Calculated properties

## PtCu2Al2 (P3m1), (11-20) slab, 8.1 Å film
r2SCAN-L results
density of states within about 0.2 eV of the Fermi level: 0.430 states/eV per atom

## B2 YbIr, (1 1 0) slab, 13.9 Å film
HSEsol results
remark: doubtful
density of states within about 0.2 eV of the Fermi level: 1.161 states/eV per atom

## CN, thin film exposing the (010) face, about 11 Å thick, with Si for the outermost C
PBEsol+SOC results
density of states within about 0.2 eV of the Fermi level: 0.218 states/eV per atom

## LaRhAgGa2 (P4/nmm), (1 0 0) slab, 4.3 Å film
HSE06 results
density of states within about 0.2 eV of the Fermi level: 0.370 states/eV per atom

## C14 TiCr2 (P63/mmc), (10-10) slab, 8.4 Å film
LDA results
density of states within about 0.2 eV of the Fermi level: 1.233 states/eV per atom

## Sc2Rh6B (Fm-3m), (1 1 1) slab, 13.7 Å film
HSE06 results
density of states within about 0.2 eV of the Fermi level: 0.577 states/eV per atom

## PdAu3In (Cmcm)
PBEsol results
density of states within about 0.2 eV of the Fermi level: 0.323 states/eV per atom
shear modulus (Hill average): 34.10 GPa
Young's modulus (Hill average): 95.40 GPa
Poisson's ratio (Hill average): 0.399
longitudinal speed of sound in a polycrystal: 3.577 km/s
transverse speed of sound in a polycrystal: 1.468 km/s

## TaSn4S5Se5 (Cm), sheet, 1 layer
HSE06+D3(BJ) results
density of states within about 0.2 eV of the Fermi level: 0.091 states/eV per atom